Computed values

Fe3Ni (R-3m)
functional: PBEsol
C13: 83.00 GPa
C33: 361.3 GPa
C44: 68.12 GPa
largest single-site spin moment (m_max): 2.455 μB
Poisson's ratio (Voigt–Reuss–Hill average): 0.315
longitudinal wave velocity of the polycrystalline aggregate: 5.886 km/s

Mn2Pd3Ge (P-3m1), at 6 GPa
functional: HSE06
C13: 111.9 GPa
C33: 277.7 GPa
C44: 31.02 GPa
largest single-site spin moment (m_max): 4.399 μB
Poisson's ratio (Voigt–Reuss–Hill average): 0.392
longitudinal wave velocity of the polycrystalline aggregate: 4.764 km/s

metallic lithium (Li) (I4/mmm)
functional: BLYP
C13: 12.48 GPa
C33: 16.58 GPa
C44: 11.29 GPa
Poisson's ratio (Voigt–Reuss–Hill average): 0.320
longitudinal wave velocity of the polycrystalline aggregate: 6.103 km/s
v_t (polycrystal): 3.140 km/s
measured: Li (Im-3m): longitudinal speed of sound 6030 m/s, transverse speed of sound 2.82 km/s (at 12 MHz); Li (bcc, Im-3m): Poisson's ratio 0.36 (298 K)

MnScSb2 (P-3m1)
functional: HSE06
C13: 48.35 GPa
C33: 104.7 GPa
C44: 43.97 GPa
largest single-site spin moment (m_max): 4.393 μB
Poisson's ratio (Voigt–Reuss–Hill average): 0.304
longitudinal wave velocity of the polycrystalline aggregate: 4.099 km/s